Computed values

Compound & Space group & Theory & Result & lab value \\
\hline
α-quartz GeO2 & P3121 & r²SCAN & density 4.26 g/cm3; cohesive energy 4.95 eV atom⁻¹ & density = 4.228 g/cm³ (α-quartz type, 298 K), cohesive energy = 4.9094 eV per atom (hexagonal, 0 K) \\
Y3ScO4Br4 & #38 & vdW-DF3-opt2 & density 4.94 g/cm3; ΔE vs. competing phases 14 meV atom⁻¹ & - \\
Mn8Rh & #139 & r²SCAN & density 6.98 g/cm3 & - \\
WTcO4Cl2 & #139 & r2SCAN+rVV10 & density 5.07 g/cm3; cohesive energy 5.19 eV atom⁻¹; Fermi-level density of states 0.207 per eV per atom & - \\
Sr2(SO4)2·H2O & #152 & r2SCAN+rVV10 & density 3.31 g/cm3; ΔE vs. competing phases 24 meV atom⁻¹; cohesive energy 4.87 eV atom⁻¹ & - \\
Ni3Pt2Sn4 & #156 & r²SCAN & density 11.02 g/cm3; ΔE vs. competing phases 39 meV atom⁻¹; cohesive energy 4.61 eV atom⁻¹; Fermi-level density of states 0.43 per eV per atom & - \\
phospham (PN2H) & #5 & r²SCAN & density 1.81 g/cm3; ΔE vs. competing phases 110 meV atom⁻¹; cohesive energy 4.19 eV atom⁻¹ & - \\
T′-lanthanum cuprate & #139 & r²SCAN & density 6.69 g/cm3; ΔE vs. competing phases -9 meV atom⁻¹; cohesive energy 6.18 eV atom⁻¹ & La2CuO4 (Cmce): density = 7.03 g/cm³ (single crystal, annealed in N2) \\
K4SnTe4 & #114 & PBE & density 3.27 g/cm3; ΔE vs. competing phases 3 meV atom⁻¹; cohesive energy 2.65 eV atom⁻¹ & - \\
sodium periodate (NaIO4) & #14 & PBEsol & density 4.58 g/cm3 & NaIO4 (tetragonal, I41/a): density = 4174 kg/m³ (298 K) \\
Ce3Ga2 & #136 & PBE & density 7.35 g/cm3; ΔE vs. competing phases 47 meV atom⁻¹; cohesive energy 4.04 eV atom⁻¹; Fermi-level density of states 2.75 per eV per atom & - \\
As & Im-3m & PBE & density 6.54 g/cm3; ΔE vs. competing phases 445 meV atom⁻¹; cohesive energy 2.52 eV atom⁻¹; Fermi-level density of states 0.55 per eV per atom & As (R-3m): cohesive energy = 302.5 kJ/mol (enthalpy of atomisation); As (grey, R-3m): density = 5.78 g/cm³ (293 K) \\
rubidium chromate (Rb2CrO4) & #62 & r²SCAN & density 3.68 g/cm3; ΔE vs. competing phases -193 meV atom⁻¹; cohesive energy 4.48 eV atom⁻¹ & density = 3.518 g/cm³ (298 K) \\
Cs2CoFeS4 & #44 & r2SCAN+rVV10 & density 3.78 g/cm3; cohesive energy 3.95 eV atom⁻¹; Fermi-level density of states 0.505 per eV per atom & - \\
LiMn2NS & P4/mmm & r²SCAN & density 4.11 g/cm3; cohesive energy 3.96 eV atom⁻¹ & - \\
RbKCoO3 & Cmcm & r2SCAN+U & density 3.80 g/cm3; ΔE vs. competing phases 91 meV atom⁻¹ & - \\
Pt2CuGa & #139 & r²SCAN & density 15.60 g/cm3; ΔE vs. competing phases -40 meV atom⁻¹; cohesive energy 5.04 eV atom⁻¹; Fermi-level density of states 0.24 per eV per atom & - \\
LaRhAs & I41md & r2SCAN+rVV10 & density 8.05 g/cm3; ΔE vs. competing phases -2 meV atom⁻¹; cohesive energy 5.65 eV atom⁻¹; Fermi-level density of states 0.49 per eV per atom & - \\
NiTiWO6 & #149 & r2SCAN+U & density 6.63 g/cm3; ΔE vs. competing phases 91 meV atom⁻¹ & - \\
TlGd4O4Br & #131 & r²SCAN & density 8.14 g/cm3; ΔE vs. competing phases 65 meV atom⁻¹; cohesive energy 5.94 eV atom⁻¹; Fermi-level density of states 0.21 per eV per atom & - \\
Na4Ra2SnAs4 & P63cm & r2SCAN+rVV10 & density 4.64 g/cm3; ΔE vs. competing phases 41 meV atom⁻¹; cohesive energy 2.88 eV atom⁻¹; Fermi-level density of states 0.00 per eV per atom & - \\
Cs3FeCl5 & #140 & r2SCAN+U+rVV10 & density 3.48 g/cm3; ΔE vs. competing phases 14 meV atom⁻¹ & - \\
Cs4Ag2Te3 & #63 & r²SCAN & density 4.61 g/cm3; ΔE vs. competing phases 82 meV atom⁻¹; cohesive energy 2.53 eV atom⁻¹ & - \\
BaY2TiO6 & #4 & r²SCAN & density 4.92 g/cm3; ΔE vs. competing phases 89 meV atom⁻¹; cohesive energy 6.75 eV atom⁻¹ & - \\